Calculated properties

At the r2SCAN+rVV10 (on a learned potential's structures, which DFT didn't relax again where its forces were small, with any size correction from that potential's own relaxations) level, rhombohedral Mg2SnI6 (space group R3m, No. 160) (ion: I, by: vacancy, directions: 1) shows an I vacancy migration barrier along the lowest-energy path of 1.09 eV.